{"compound": "orthorhombic W₂Si(010) slab", "space_group": "Fddd, orthorhombic", "system": "film 6.3 angstroms in thickness", "method": "DFT-HSE06", "calculated energy gap [eV]": 0.0}
{"compound": "InGa4Al3N8", "space_group": "Pm", "system": "O substituting for N (site 3 of 8), 1 in 16", "method": "DFT (LDA)", "remark": "doubtful: it includes the strain energy of another functional's geometry", "energy of substitution [eV]": -0.5}
{"compound": "ZrNiAl", "space_group": "P-62m", "system": "Hf substituting for Zr, 1 in 9", "method": "DFT-r2SCAN", "lattice parameter a [Å]": 6.872, "c-axis lattice parameter [Å]": 3.473, "⟨d⟩ from the doped site to its 11 NNs [Å]": 2.849, "ΔV/V (per-atom volumes) [%]": -0.299}
{"compound": "SrMg2O3", "space_group": "Immm", "system": "(100) surface, 5.0 Å film", "method": "r2SCAN+D3(BJ)-ATM", "E_vac − E_VBM [eV]": 4.3}
{"compound": "HfTaFe4", "space_group": "F-43m", "system": "neutral Ta vacancy, 24-atom cell", "method": "DFT-HSE06", "electronic density of states near the Fermi level (within about 0.4 eV) [states/eV per atom]": 0.460, "spin polarization near E_F [%]": 4.08, "largest local spin magnetic moment μ_spin [μ_B]": 2.845}
{"compound": "Co5Ni3Cu2", "space_group": "Pm", "system": "neutral Cu vacancy (next to 6 Co, 2 Cu and 4 Ni), 40-atom cell, from the pure elements", "method": "DFT-r2SCAN", "defect formation energy [eV]": 1.3}
{"compound": "TiRuRhAl", "space_group": "F-43m", "system": "Si substituting for Al, 1 in 8", "method": "r2SCAN+SOC", "electronic density of states near the Fermi level (within about 0.4 eV) [states/eV per atom]": 0.350}
{"compound": "inverse perovskite Yb₃SnO", "method": "rev-vdW-DF2", "electronic density of states near the Fermi level (within about 0.4 eV) [states/eV per atom]": 0.066}